Simulation summary

## TaW5Mo3 (P-1)
r²SCAN results
energy of formation: -0.05 eV/atom

## RuAl3 (P42/mnm), 99Ru Mössbauer spectrum
r²SCAN results
isomer shift against Ru metal (Ru): -0.19 mm/s
quadrupole coupling (Ru): -0.20 mm/s
field gradient Vzz (Ru): -2.60 ×10²¹ V/m²
field gradient's asymmetry (Ru): 0.86

## YCo5P3 (Cmcm)
r²SCAN results
resistivity times mean free path along worst axis: 36.5 ×10⁻¹⁶ Ω m²
spin polarisation of current: 69 %

## CaLaCuSe2S (Cmcm)
r²SCAN results
electron density of states mass: 0.93 m_e
effective density of conduction states at 300 K: 2.3e+19 per cm³
distance to the next conduction band: 0.25 eV
hole mass: 1.8 m_e
hole density of states mass: 2.1 m_e
effective density of valence states at 300 K: 7.4e+19 per cm³